Q: What does r2SCAN with HSE06 band edges give for 3C-SiC(100) contacted by Pd (remark: this method failed its lab check)?
A: The n-SBH is 0.82 eV and the p-SBH is 1.40 eV.
In the lab, Pd on SiC (3C) shows a Schottky barrier for electrons of 0.95 eV (n-type, as-deposited contact).

Q: What does r2SCAN+rVV10 with HSE06 band edges give for P-1 HfZrO4(001) [baddeleyite (001)] on I-42m Cu2ZnGeS4(001)?
A: The valence band discontinuity ΔE_v (positive if higher in the film) is -3.03 eV and the conduction band discontinuity ΔE_c (positive if higher in the film) is 0.67 eV.